Simulation summary

crystal & space group & method & remark & result \\
\hline
Zn2HgMgTe4 & #121 & PBEsol & - & hole mass (harmonic mean over directions) 0.190 m_e; shear modulus (Hill average) 17.10 GPa; Young's modulus (Hill average) 45.42 GPa; elastic constant C11 56.99 GPa; elastic constant C12 36.25 GPa; elastic constant C13 37.01 GPa \\
ordered AlSe0.5S0.5 & #31 & PBEsol & - & hole mass (harmonic mean over directions) 0.727 m_e; shear modulus (Hill average) 14.24 GPa; Young's modulus (Hill average) 37.03 GPa; Poisson's ratio (Hill average) 0.301; longitudinal speed of sound in a polycrystal 4.208 km/s \\
GaBiAg2O4 & #164 & PBEsol & - & hole mass (harmonic mean over directions) 1.630 m_e; shear modulus (Hill average) 25.05 GPa; Young's modulus (Hill average) 69.83 GPa; elastic constant C11 122.7 GPa; elastic constant C12 71.90 GPa \\
GaRbC2O6 & #148 & PBEsol & doubtful & hole mass (harmonic mean over directions) 4.277 m_e \\